Relaxed structures from a DFT study of Si substituting for Al at the metastable form of the coincidence interface of Al-terminated θ-CuAl2(001) with Ta-terminated WC-type TaN(0001)

They can include metastable forms and reference structures, such as a clean host or a free molecule. Learned potentials proposed many of the starting structures, and made any amorphous part.

A periodic cell (Al61Cu31N45SiTa60), relaxed in r2SCAN with the first 48 atoms held:
198
Lattice="6.0007 6.0007 0 -12.0015 6.0007 0 -0.606 -0.1212 23.9864" pbc="T T T"
Cu -1.66 2.664 0.039
Cu 0.031 4.351 0.043
Al -8.391 5.079 0.221
Al -3.814 6.517 0.208
Al -0.982 6.486 0.233
Al 1.763 6.913 0.218
Al -7.09 9.76 0.18
Al -3.794 3.675 0.252
Al -6.525 7.131 0.318
Al -4.448 9.22 0.32
Al 0.665 2.027 0.424
Al 2.387 4.179 0.419
Al 4.504 6.298 0.414
Al -0.2 8.895 1.339
N -9.244 5.205 20.308
N -4.458 6.418 20.344
N -7.236 7.208 20.335
N -5.248 9.198 20.336
N -0.849 2.811 20.407
N -3.647 3.6 20.357
N -6.449 4.395 20.377
N 1.171 4.793 20.398
N -1.64 5.608 20.356
N -12.043 5.995 20.354
N 3.167 6.791 20.399
N 0.359 7.603 20.383
N -10.034 8.004 20.353
N -2.434 8.411 20.378
N -8.046 10.007 20.364
Ta -4.007 1.992 21.831
Ta -2.058 4.021 21.84
Ta -4.83 4.807 21.794
Ta -7.667 5.622 21.779
Ta -0.032 5.969 21.827
Ta -10.415 6.375 21.762
Ta -2.847 6.792 21.793
Ta -8.406 8.381 21.798
Ta -3.663 9.628 21.781
Ta -6.42 10.367 21.802
Ta -1.217 1.165 21.878
Ta 0.796 3.179 21.876
Ta 2.786 5.175 21.927
Ta -5.641 7.603 21.858
Ta -0.816 8.777 21.917
Cu -6.507 4.689 23.848
Cu -2.725 8.471 23.845
Cu -11.469 5.581 23.948
Cu -9.609 7.434 23.943
Cu -5.778 10.891 1.937
Cu -2.821 2.008 1.966
Cu 0.66 5.526 1.978
Cu -8.236 8.463 1.962
Cu -5.282 5.322 2.051
Cu -2.591 8.026 2.062
Al -1.289 3.975 2.466
Al -9.673 6.34 2.539
Al -0.542 1.176 3.007
Al 1.49 3.227 3.04
Al -7.69 4.404 3.221
Al -4.515 9.191 3.249
Al -3.214 5.971 3.345
Al -6.467 7.252 3.255
Al -4.53 3.219 3.365
Al 2.524 6.174 3.391
Al -0.488 7.279 3.393
Al -7.636 10.324 3.359
Cu -2.455 2.285 4.324
Cu 0.437 5.194 4.34
Cu -8.579 8.133 4.32
Cu -5.462 11.267 4.29
Cu -5.52 5.255 4.403
Cu -2.523 8.253 4.447
Al -0.411 3.174 5.514
Al -10.588 7.254 5.525
Al -4.547 7.289 5.549
Al -6.53 9.166 5.513
Al -6.499 3.219 5.575
Al 2.489 4.236 5.596
Al -3.388 4.314 5.633
Al -7.588 6.138 5.626
Al 4.48 6.202 5.555
Al 1.432 7.312 5.639
Al -3.471 10.289 5.599
Al -1.592 6.242 5.698
Cu -2.439 2.225 6.697
Cu 0.475 5.233 6.748
Cu -8.588 8.19 6.741
Cu -5.54 11.249 6.727
Cu -5.432 5.258 6.765
Cu -2.563 8.305 6.96
Al -4.879 8.998 7.662
Al -4.428 3.238 7.93
Al -0.438 7.45 7.855
Al -7.627 10.259 7.857
Al -1.52 4.245 7.981
Al -7.301 4.253 7.969
Al -9.462 6.124 7.989
Al 2.466 6.208 8.045
Al -3.438 6.271 8.038
Al -0.367 1.205 8.117
Al 1.424 3.319 8.148
Al -6.643 7.085 8.051
Cu -2.464 2.217 9.023
Cu 0.212 5.547 9.111
Cu -5.429 10.926 9.105
Cu -5.303 5.154 9.187
Cu -8.518 8.278 9.175
Cu -3.174 9.531 9.272
Al -3.702 3.574 10.727
Al -7.849 10.132 10.729
Al -0.884 2.799 10.797
Al -6.819 4.299 10.792
Al -9.439 5.378 10.846
Al -1.611 5.533 10.781
Al -4.355 6.532 10.824
Al -7.114 7.055 10.771
Al 0.383 7.48 10.758
Al -10.276 7.915 10.793
Al -5.199 9.198 10.832
Al 1.36 4.623 10.878
Al 3.188 6.761 10.86
Cu -0.171 0.195 10.97
Si -2.375 8.255 11.035
Ta -4.058 1.983 13.084
Ta 0.752 3.191 13.109
Ta -2.054 3.992 13.079
Ta -4.855 4.785 13.076
Ta 2.776 5.189 13.107
Ta -7.65 5.6 13.081
Ta -0.034 5.974 13.139
Ta -10.445 6.408 13.14
Ta -2.835 6.765 13.128
Ta -5.635 7.598 13.082
Ta -8.439 8.406 13.074
Ta -0.828 8.778 13.106
Ta -3.624 9.594 13.131
Ta -6.423 10.401 13.113
Ta -1.25 1.203 13.157
N -7.251 7.213 14.549
N -0.857 2.811 14.589
N -3.661 3.601 14.56
N -6.451 4.398 14.558
N 1.161 4.796 14.585
N -9.249 5.206 14.575
N -1.643 5.595 14.583
N -12.055 6.007 14.586
N -4.452 6.396 14.563
N 3.145 6.8 14.587
N 0.351 7.589 14.582
N -10.043 8.016 14.574
N -2.438 8.39 14.574
N -5.241 9.206 14.569
N -8.042 10 14.567
Ta -1.246 1.201 16.03
Ta -4.045 1.995 16.018
Ta 0.757 3.201 16.026
Ta -2.046 3.996 16.017
Ta -4.844 4.794 16.003
Ta 2.758 5.198 16.026
Ta -7.641 5.599 15.999
Ta -0.04 5.994 16.026
Ta -10.443 6.403 16.014
Ta -2.842 6.794 16.018
Ta -5.642 7.598 16.001
Ta -8.441 8.402 16.003
Ta -0.84 8.795 16.017
Ta -3.639 9.597 16.008
Ta -6.442 10.4 16.012
N -0.845 2.803 17.485
N -3.646 3.598 17.47
N -6.443 4.397 17.462
N 1.158 4.8 17.486
N -9.241 5.201 17.452
N -1.643 5.598 17.475
N -12.049 6.004 17.468
N -4.446 6.4 17.46
N 3.155 6.801 17.486
N -7.242 7.202 17.451
N 0.357 7.601 17.479
N -10.045 8.009 17.465
N -2.439 8.4 17.467
N -5.244 9.2 17.456
N -8.047 10.005 17.467
Ta -1.241 1.201 18.946
Ta -4.041 1.996 18.935
Ta 0.759 3.2 18.944
Ta -2.04 3.998 18.931
Ta -4.842 4.797 18.915
Ta 2.761 5.199 18.947
Ta -7.637 5.597 18.9
Ta -0.037 5.999 18.937
Ta -10.442 6.402 18.902
Ta -2.839 6.8 18.918
Ta -5.64 7.599 18.909
Ta -8.44 8.402 18.91
Ta -0.838 8.798 18.939
Ta -3.637 9.598 18.903
Ta -6.442 10.4 18.913

A periodic cell (Al61Cu31N45SiTa60), relaxed in r2SCAN with the first 48 atoms held:
198
Lattice="6.0007 6.0007 0 -12.0015 6.0007 0 -0.606 -0.1212 23.9864" pbc="T T T"
Cu -1.66 2.664 0.039
Cu 0.031 4.351 0.043
Al -8.391 5.079 0.221
Al -3.814 6.517 0.208
Al -0.982 6.486 0.233
Al 1.763 6.913 0.218
Al -7.09 9.76 0.18
Al -3.794 3.675 0.252
Al -6.525 7.131 0.318
Al -4.448 9.22 0.32
Al 0.665 2.027 0.424
Al 2.387 4.179 0.419
Al 4.504 6.298 0.414
Al -0.2 8.895 1.339
N -9.244 5.205 20.308
N -4.458 6.418 20.344
N -7.236 7.208 20.335
N -5.248 9.198 20.336
N -0.849 2.811 20.407
N -3.647 3.6 20.357
N -6.449 4.395 20.377
N 1.171 4.793 20.398
N -1.64 5.608 20.356
N -12.043 5.995 20.354
N 3.167 6.791 20.399
N 0.359 7.603 20.383
N -10.034 8.004 20.353
N -2.434 8.411 20.378
N -8.046 10.007 20.364
Ta -4.007 1.992 21.831
Ta -2.058 4.021 21.84
Ta -4.83 4.807 21.794
Ta -7.667 5.622 21.779
Ta -0.032 5.969 21.827
Ta -10.415 6.375 21.762
Ta -2.847 6.792 21.793
Ta -8.406 8.381 21.798
Ta -3.663 9.628 21.781
Ta -6.42 10.367 21.802
Ta -1.217 1.165 21.878
Ta 0.796 3.179 21.876
Ta 2.786 5.175 21.927
Ta -5.641 7.603 21.858
Ta -0.816 8.777 21.917
Cu -6.507 4.689 23.848
Cu -2.725 8.471 23.845
Cu -11.469 5.581 23.948
Cu -9.609 7.434 23.943
Cu -5.768 10.884 1.939
Cu -2.816 1.99 1.965
Cu -5.261 5.316 2.045
Cu 0.662 5.517 1.99
Cu -8.223 8.45 1.956
Cu -2.572 8.014 2.072
Al -1.279 3.952 2.454
Al -9.664 6.325 2.547
Al -0.535 1.161 3.005
Al 1.498 3.216 3.038
Al -7.685 4.376 3.233
Al -3.196 5.951 3.346
Al -6.454 7.236 3.254
Al -4.504 9.177 3.252
Al -7.633 10.312 3.349
Al -4.513 3.208 3.359
Al 2.528 6.161 3.399
Al -0.473 7.272 3.41
Cu -2.439 2.272 4.324
Cu -8.574 8.1 4.303
Cu -5.46 11.251 4.298
Cu -5.514 5.232 4.394
Cu 0.446 5.175 4.364
Cu -2.514 8.221 4.468
Al -0.395 3.149 5.539
Al -10.576 7.225 5.545
Al -4.533 7.247 5.548
Al -6.518 9.132 5.475
Al -6.495 3.189 5.59
Al 2.487 4.19 5.585
Al -3.381 4.284 5.636
Al -7.584 6.095 5.612
Al 4.47 6.176 5.554
Al 1.434 7.286 5.648
Al -3.47 10.247 5.624
Al -1.574 6.214 5.72
Cu -2.417 2.206 6.703
Cu -8.563 8.14 6.722
Cu -5.546 11.216 6.728
Cu -5.43 5.21 6.755
Cu 0.494 5.203 6.795
Cu -2.565 8.273 6.997
Al -4.977 8.912 7.642
Al -7.665 10.236 7.818
Al -4.457 3.15 7.899
Al -0.47 7.328 7.949
Al -7.234 4.151 8.04
Al -1.489 4.221 8.018
Al -9.462 6.102 8
Al -3.416 6.223 8.044
Al 2.485 6.207 8.012
Al 1.456 3.245 8.105
Al -6.659 6.98 8.084
Al -0.374 1.17 8.163
Cu -2.474 2.2 9.027
Cu -8.504 8.252 9.147
Cu -3.303 9.727 9.08
Cu -5.555 10.887 9.1
Cu -5.247 5.09 9.155
Cu 0.316 5.438 9.207
Al -3.696 3.568 10.742
Al -7.847 10.098 10.7
Al -0.901 2.837 10.78
Al -6.7 4.352 10.844
Al -1.66 5.573 10.776
Al -4.398 6.472 10.841
Al 3.138 6.757 10.848
Al -7.153 7.088 10.798
Al 0.339 7.533 10.776
Al -10.245 7.933 10.778
Al -5.152 9.168 10.814
Cu -0.181 0.235 10.949
Al -9.414 5.335 10.86
Al -2.408 8.32 10.861
Si 1.31 4.644 11.028
Ta -1.251 1.207 13.143
Ta -4.057 1.985 13.088
Ta 0.75 3.19 13.106
Ta -2.052 3.995 13.08
Ta -4.848 4.786 13.101
Ta 2.778 5.193 13.102
Ta -7.65 5.603 13.087
Ta -0.041 5.982 13.129
Ta -10.444 6.414 13.127
Ta -2.834 6.781 13.116
Ta -5.636 7.602 13.082
Ta -8.438 8.407 13.087
Ta -0.836 8.783 13.105
Ta -3.628 9.6 13.138
Ta -6.425 10.405 13.096
N -0.855 2.812 14.585
N -3.658 3.6 14.563
N -6.452 4.402 14.565
N 1.16 4.797 14.578
N -9.251 5.211 14.577
N -1.648 5.601 14.579
N -12.055 6.01 14.576
N -4.451 6.403 14.566
N 3.146 6.8 14.583
N -7.251 7.216 14.554
N 0.348 7.594 14.581
N -10.044 8.017 14.574
N -2.441 8.395 14.577
N -5.244 9.211 14.567
N -8.04 10.004 14.565
Ta -1.246 1.202 16.026
Ta -4.046 1.997 16.017
Ta 0.756 3.203 16.025
Ta -2.046 3.998 16.016
Ta -4.844 4.798 16.007
Ta 2.758 5.2 16.024
Ta -7.642 5.602 16.002
Ta -0.042 5.996 16.023
Ta -10.444 6.405 16.011
Ta -2.842 6.797 16.015
Ta -5.642 7.602 16.002
Ta -8.441 8.404 16.004
Ta -0.841 8.797 16.018
Ta -3.64 9.6 16.009
Ta -6.443 10.403 16.008
N -0.845 2.804 17.483
N -3.645 3.599 17.47
N -6.444 4.399 17.463
N 1.158 4.802 17.484
N -9.243 5.204 17.453
N -1.643 5.6 17.473
N -12.05 6.006 17.466
N -4.446 6.402 17.461
N 3.155 6.802 17.484
N -7.243 7.205 17.453
N 0.357 7.602 17.478
N -10.046 8.01 17.464
N -2.439 8.401 17.468
N -5.245 9.203 17.456
N -8.047 10.007 17.466
Ta -1.241 1.202 18.945
Ta -4.041 1.996 18.935
Ta 0.759 3.201 18.943
Ta -2.04 3.998 18.93
Ta -4.842 4.798 18.916
Ta 2.761 5.2 18.946
Ta -7.638 5.598 18.901
Ta -0.037 6 18.936
Ta -10.443 6.403 18.901
Ta -2.839 6.801 18.918
Ta -5.64 7.6 18.909
Ta -8.44 8.403 18.911
Ta -0.838 8.799 18.939
Ta -3.637 9.599 18.903
Ta -6.442 10.401 18.912

A periodic cell (Al61Cu31N45SiTa60), relaxed in r2SCAN with the first 48 atoms held:
198
Lattice="6.0007 6.0007 0 -12.0015 6.0007 0 -0.606 -0.1212 23.9864" pbc="T T T"
Cu -1.66 2.664 0.039
Cu 0.031 4.351 0.043
Al -8.391 5.079 0.221
Al -3.814 6.517 0.208
Al -0.982 6.486 0.233
Al 1.763 6.913 0.218
Al -7.09 9.76 0.18
Al -3.794 3.675 0.252
Al -6.525 7.131 0.318
Al -4.448 9.22 0.32
Al 0.665 2.027 0.424
Al 2.387 4.179 0.419
Al 4.504 6.298 0.414
Al -0.2 8.895 1.339
N -9.244 5.205 20.308
N -4.458 6.418 20.344
N -7.236 7.208 20.335
N -5.248 9.198 20.336
N -0.849 2.811 20.407
N -3.647 3.6 20.357
N -6.449 4.395 20.377
N 1.171 4.793 20.398
N -1.64 5.608 20.356
N -12.043 5.995 20.354
N 3.167 6.791 20.399
N 0.359 7.603 20.383
N -10.034 8.004 20.353
N -2.434 8.411 20.378
N -8.046 10.007 20.364
Ta -4.007 1.992 21.831
Ta -2.058 4.021 21.84
Ta -4.83 4.807 21.794
Ta -7.667 5.622 21.779
Ta -0.032 5.969 21.827
Ta -10.415 6.375 21.762
Ta -2.847 6.792 21.793
Ta -8.406 8.381 21.798
Ta -3.663 9.628 21.781
Ta -6.42 10.367 21.802
Ta -1.217 1.165 21.878
Ta 0.796 3.179 21.876
Ta 2.786 5.175 21.927
Ta -5.641 7.603 21.858
Ta -0.816 8.777 21.917
Cu -6.507 4.689 23.848
Cu -2.725 8.471 23.845
Cu -11.469 5.581 23.948
Cu -9.609 7.434 23.943
Cu -5.796 10.902 1.937
Cu -2.844 2.009 1.97
Cu 0.625 5.539 1.985
Cu -8.255 8.455 1.956
Cu -5.317 5.322 2.06
Cu -2.624 8.028 2.068
Al -1.321 3.972 2.463
Al -9.699 6.329 2.542
Al -0.578 1.178 3.016
Al 1.453 3.232 3.019
Al -7.741 4.358 3.228
Al -4.576 9.166 3.246
Al -6.526 7.223 3.275
Al -7.687 10.33 3.327
Al -4.571 3.209 3.379
Al -3.265 5.956 3.356
Al 2.474 6.177 3.404
Al -0.538 7.29 3.417
Cu -2.515 2.275 4.339
Cu 0.374 5.178 4.342
Cu -8.654 8.115 4.303
Cu -5.517 11.244 4.298
Cu -5.597 5.218 4.419
Cu -2.6 8.219 4.467
Al -0.481 3.151 5.527
Al 4.403 6.178 5.54
Al -10.661 7.224 5.535
Al -4.633 7.237 5.548
Al -6.616 9.14 5.46
Al 2.41 4.198 5.581
Al -7.69 6.097 5.597
Al -0.603 9.192 5.621
Al -3.549 10.239 5.638
Al -3.479 4.287 5.664
Al -1.667 6.223 5.715
Al 1.351 7.299 5.656
Cu -2.51 2.193 6.713
Cu -8.669 8.139 6.739
Cu -5.626 11.212 6.729
Cu -5.557 5.189 6.798
Cu 0.396 5.212 6.752
Cu -2.678 8.264 7.007
Al -5.113 8.888 7.624
Al -7.783 10.264 7.787
Al -0.538 7.372 7.915
Al -4.514 3.183 7.955
Al -1.599 4.226 7.977
Al -3.539 6.202 8.044
Al -6.795 6.959 8.046
Al -0.455 1.164 8.139
Al -9.585 6.14 8.052
Al 2.352 6.215 8.084
Al 1.362 3.279 8.153
Al -7.316 4.097 8.163
Cu -2.525 2.207 9.037
Cu -3.458 9.739 9.031
Cu 0.16 5.449 9.132
Cu -5.714 10.846 9.094
Cu -5.379 5.123 9.231
Cu -8.547 8.279 9.179
Al 0.441 7.448 10.73
Al -7.82 10.126 10.714
Al -0.871 2.847 10.769
Al -3.677 3.575 10.757
Al -1.647 5.587 10.791
Al -4.333 6.522 10.822
Al -7.106 7.072 10.769
Al -10.272 7.882 10.803
Al -2.355 8.441 10.816
Al -5.164 9.185 10.838
Al 1.411 4.603 10.867
Al -9.412 5.304 10.855
Al 3.236 6.751 10.874
Cu -0.158 0.201 10.98
Si -6.595 4.399 10.997
Ta -4.037 1.985 13.089
Ta 0.764 3.194 13.107
Ta -2.038 3.999 13.08
Ta -4.824 4.796 13.095
Ta 2.791 5.19 13.107
Ta -7.637 5.607 13.085
Ta -0.019 5.981 13.12
Ta -10.425 6.405 13.135
Ta -2.809 6.8 13.1
Ta -5.62 7.599 13.08
Ta -8.43 8.409 13.069
Ta -0.813 8.79 13.086
Ta -3.615 9.6 13.142
Ta -6.41 10.401 13.111
Ta -1.233 1.21 13.157
N -0.845 2.816 14.589
N -3.643 3.602 14.564
N -6.437 4.404 14.556
N 1.172 4.799 14.581
N -9.238 5.209 14.582
N -1.633 5.606 14.57
N -12.043 6.009 14.583
N -4.432 6.409 14.562
N 3.158 6.803 14.586
N -7.24 7.215 14.551
N 0.361 7.596 14.573
N -10.033 8.017 14.571
N -2.423 8.4 14.572
N -5.232 9.208 14.568
N -8.032 10.003 14.565
Ta -1.238 1.204 16.029
Ta -4.036 1.999 16.016
Ta 0.765 3.204 16.024
Ta -2.036 4.002 16.015
Ta -4.833 4.8 16.004
Ta 2.766 5.201 16.025
Ta -7.631 5.603 16.003
Ta -0.032 5.999 16.019
Ta -10.435 6.405 16.014
Ta -2.831 6.799 16.011
Ta -5.632 7.601 16
Ta -8.433 8.403 16.002
Ta -0.83 8.799 16.013
Ta -3.63 9.6 16.01
Ta -6.434 10.403 16.011
N -0.839 2.806 17.483
N -3.639 3.601 17.469
N -6.436 4.399 17.461
N 1.164 4.803 17.484
N -9.236 5.204 17.453
N -1.636 5.602 17.471
N -12.044 6.006 17.468
N -4.438 6.403 17.458
N 3.161 6.803 17.485
N -7.236 7.205 17.452
N 0.363 7.603 17.476
N -10.04 8.011 17.464
N -2.431 8.402 17.465
N -5.238 9.202 17.456
N -8.041 10.007 17.466
Ta -1.238 1.202 18.945
Ta -4.038 1.997 18.934
Ta 0.762 3.201 18.943
Ta -2.037 4 18.93
Ta -4.838 4.798 18.915
Ta 2.764 5.2 18.946
Ta -7.634 5.598 18.901
Ta -0.033 6 18.935
Ta -10.439 6.403 18.902
Ta -2.835 6.801 18.916
Ta -5.637 7.6 18.909
Ta -8.437 8.403 18.91
Ta -0.835 8.799 18.938
Ta -3.633 9.598 18.903
Ta -6.439 10.401 18.913

A periodic cell (Al61Cu31N45SiTa60), relaxed in r2SCAN with the first 48 atoms held:
198
Lattice="6.0007 6.0007 0 -12.0015 6.0007 0 -0.606 -0.1212 23.9864" pbc="T T T"
Cu -1.66 2.664 0.039
Cu 0.031 4.351 0.043
Al -8.391 5.079 0.221
Al -3.814 6.517 0.208
Al -0.982 6.486 0.233
Al 1.763 6.913 0.218
Al -7.09 9.76 0.18
Al -3.794 3.675 0.252
Al -6.525 7.131 0.318
Al -4.448 9.22 0.32
Al 0.665 2.027 0.424
Al 2.387 4.179 0.419
Al 4.504 6.298 0.414
Al -0.2 8.895 1.339
N -9.244 5.205 20.308
N -4.458 6.418 20.344
N -7.236 7.208 20.335
N -5.248 9.198 20.336
N -0.849 2.811 20.407
N -3.647 3.6 20.357
N -6.449 4.395 20.377
N 1.171 4.793 20.398
N -1.64 5.608 20.356
N -12.043 5.995 20.354
N 3.167 6.791 20.399
N 0.359 7.603 20.383
N -10.034 8.004 20.353
N -2.434 8.411 20.378
N -8.046 10.007 20.364
Ta -4.007 1.992 21.831
Ta -2.058 4.021 21.84
Ta -4.83 4.807 21.794
Ta -7.667 5.622 21.779
Ta -0.032 5.969 21.827
Ta -10.415 6.375 21.762
Ta -2.847 6.792 21.793
Ta -8.406 8.381 21.798
Ta -3.663 9.628 21.781
Ta -6.42 10.367 21.802
Ta -1.217 1.165 21.878
Ta 0.796 3.179 21.876
Ta 2.786 5.175 21.927
Ta -5.641 7.603 21.858
Ta -0.816 8.777 21.917
Cu -6.507 4.689 23.848
Cu -2.725 8.471 23.845
Cu -11.469 5.581 23.948
Cu -9.609 7.434 23.943
Cu -5.79 10.892 1.936
Cu -2.826 1.987 1.978
Cu 0.638 5.527 1.982
Cu -8.242 8.448 1.957
Cu -5.287 5.31 2.054
Cu -2.608 8.021 2.063
Al -1.309 3.955 2.454
Al -9.692 6.325 2.546
Al -0.564 1.17 3.028
Al 1.473 3.221 3.017
Al -7.723 4.364 3.223
Al -4.556 9.162 3.243
Al -3.233 5.945 3.345
Al -6.504 7.218 3.266
Al -7.668 10.313 3.341
Al -4.541 3.194 3.375
Al 2.484 6.151 3.41
Al -0.516 7.274 3.403
Cu 0.369 5.142 4.337
Cu -8.628 8.107 4.307
Cu -5.499 11.236 4.292
Cu -2.504 2.238 4.364
Cu -5.556 5.214 4.402
Cu -2.569 8.219 4.454
Al 4.422 6.152 5.547
Al -10.63 7.208 5.532
Al -4.591 7.242 5.539
Al -6.584 9.124 5.478
Al -0.474 3.112 5.56
Al -6.561 3.187 5.592
Al 2.413 4.184 5.593
Al -7.644 6.096 5.604
Al -3.517 10.245 5.617
Al -3.427 4.249 5.668
Al -1.655 6.208 5.696
Al 1.367 7.27 5.653
Cu 0.383 5.186 6.749
Cu -8.641 8.139 6.74
Cu -5.594 11.201 6.719
Cu -2.507 2.138 6.764
Cu -5.489 5.201 6.755
Cu -2.635 8.271 6.988
Al -5.031 8.908 7.638
Al -7.73 10.253 7.795
Al -0.5 7.38 7.869
Al -4.482 3.17 7.976
Al -9.533 6.119 8.023
Al -3.423 6.18 8.014
Al -0.41 1.18 8.091
Al -1.556 4.086 8.059
Al -7.284 4.154 8.061
Al 2.338 6.136 8.071
Al -6.736 6.998 8.051
Al 1.384 3.302 8.164
Cu -2.561 2.052 9.124
Cu -5.302 5.168 9.141
Cu 0.124 5.473 9.142
Cu -3.366 9.74 9.069
Cu -5.64 10.879 9.095
Cu -8.545 8.287 9.176
Al -3.703 3.619 10.744
Al 0.384 7.495 10.727
Al -7.797 10.149 10.697
Al -0.877 2.869 10.763
Al -1.67 5.583 10.807
Al -4.384 6.485 10.842
Al -7.129 7.081 10.776
Al -10.281 7.897 10.796
Al -5.147 9.18 10.825
Al -6.66 4.354 10.858
Al 1.411 4.636 10.854
Al -9.39 5.335 10.864
Al -2.4 8.349 10.851
Cu -0.184 0.22 10.966
Si 3.273 6.786 11.015
Ta -4.046 1.987 13.078
Ta 0.76 3.201 13.1
Ta -2.04 3.996 13.082
Ta -4.839 4.791 13.104
Ta 2.784 5.196 13.106
Ta -7.643 5.609 13.088
Ta -0.027 5.982 13.121
Ta -10.437 6.411 13.134
Ta -2.825 6.789 13.115
Ta -5.632 7.604 13.081
Ta -8.436 8.419 13.068
Ta -0.824 8.783 13.095
Ta -3.618 9.602 13.139
Ta -6.41 10.407 13.112
Ta -1.234 1.214 13.154
N -0.847 2.818 14.59
N -3.65 3.601 14.564
N -6.446 4.403 14.563
N 1.169 4.801 14.579
N -9.242 5.212 14.58
N -1.638 5.604 14.572
N -12.046 6.01 14.587
N -4.444 6.407 14.567
N 3.156 6.805 14.582
N -7.246 7.22 14.552
N 0.357 7.594 14.574
N -10.037 8.021 14.569
N -2.431 8.398 14.575
N -5.236 9.212 14.569
N -8.036 10.007 14.563
Ta -1.24 1.205 16.031
Ta -4.04 1.999 16.015
Ta 0.763 3.205 16.023
Ta -2.04 4.001 16.016
Ta -4.839 4.799 16.006
Ta 2.763 5.203 16.025
Ta -7.636 5.604 16.002
Ta -0.035 5.999 16.02
Ta -10.438 6.408 16.014
Ta -2.837 6.798 16.014
Ta -5.637 7.603 16.001
Ta -8.436 8.406 16.001
Ta -0.835 8.799 16.014
Ta -3.634 9.602 16.01
Ta -6.437 10.405 16.011
N -0.841 2.806 17.483
N -3.641 3.6 17.47
N -6.44 4.399 17.462
N 1.162 4.803 17.484
N -9.239 5.205 17.453
N -1.639 5.602 17.472
N -12.046 6.008 17.468
N -4.442 6.404 17.46
N 3.159 6.804 17.484
N -7.239 7.206 17.452
N 0.361 7.603 17.476
N -10.042 8.012 17.464
N -2.434 8.402 17.466
N -5.241 9.203 17.456
N -8.043 10.008 17.466
Ta -1.239 1.203 18.945
Ta -4.039 1.997 18.934
Ta 0.761 3.202 18.943
Ta -2.038 4 18.93
Ta -4.84 4.798 18.916
Ta 2.762 5.201 18.946
Ta -7.636 5.598 18.901
Ta -0.035 6.001 18.935
Ta -10.44 6.404 18.902
Ta -2.836 6.801 18.917
Ta -5.638 7.601 18.909
Ta -8.438 8.403 18.91
Ta -0.836 8.799 18.939
Ta -3.635 9.599 18.903
Ta -6.44 10.402 18.913
